DFT results

PdNb2S5 (C2/m)
functional: PBE
E_form: -0.91 eV atom⁻¹

scandium tin niobium oxide (ScSn2NbO6) (Imm2)
functional: PBEsol
E_form: -2.34 eV atom⁻¹

NiMn2O4 (Cmc21)
functional: r²SCAN+U
E_form: -1.73 eV atom⁻¹

Ca2VO4Cl (Pbcm)
functional: r²SCAN
E_form: -3.08 eV atom⁻¹

MnF4 (P-1)
functional: r²SCAN+U
E_form: -2.31 eV atom⁻¹
expt.: MnF4 (phase not stated): formation enthalpy -1108 kJ/mol (298 K)

Li2SiS3 (Cc)
functional: r²SCAN+rVV10
E_form: -1.21 eV atom⁻¹

La2MnP2F2 (P-4m2)
functional: r²SCAN
E_form: -2.47 eV atom⁻¹

NbMoSe2I2 (Imm2)
functional: r²SCAN+rVV10
E_form: -0.75 eV atom⁻¹

Y2Cu15Al2 (R-3m)
functional: r²SCAN
E_form: -0.18 eV atom⁻¹

KSbCl6 (Fm-3m)
functional: r²SCAN+rVV10
E_form: -1.20 eV atom⁻¹

AgBi3Te3S2 (C2/m)
functional: PBE
E_form: -0.22 eV atom⁻¹

intermetallic Au3In8Pb (Pm-3m)
functional: r²SCAN
E_form: -0.19 eV atom⁻¹